Simulation summary

formula  system  theory  remark  d_min(W–W) [Å]  W-W bond length (max) [Å]  substrate–adsorbate bond distance d(W–Mo) [Å]  substrate–adsorbate bond distance d(W–Cl) [Å]
clean W(110) surface  surface W atom (bonded to 10 W, and to Mo and Cl of the adsorbate; level with the adsorbate-free surface's top heavy atom; one of 2 alike) beside the adsorbed product of the step MoCl3* → MoCl2* + Cl* (earlier: MoCl5 dissociates at its bond to Cl, then the fragment gives Cl to the face), at a coverage of 0.88/nm²  r2SCAN+rVV10  one Cl had left the Mo atom beforehand, which the equation doesn't show; the product may have lower forms  2.69  3.24  2.48  2.61